Simulation summary

When a Zn atom (bonded to 4 O; 3.97 Å from the defect) at an O vacancy holding one H (charge +1; as H on metal; the missing O was bonded to 2 Ga and 1 Zn; nearest metals Zn at 1.9 Å, Ga at 2.0 Å, Ga at 2.4 Å, Zn at 3.2 Å and Ga at 3.3 Å) in amorphous gallium-zinc oxide (1:2 Ga:Zn) is calculated with r2SCAN meta-GGA (remark: not checked against measurements; a learned potential made the glass; without the cell's charged background, about 0.2 eV higher per unit of positive charge; with the core hole its sign may differ), the initial-state Zn 1s binding-energy shift (relative to its element's mean in the defect-free film) is -0.02 eV and the initial-state Zn 1s binding-energy shift (relative to the same atom without the defect) is -0.04 eV.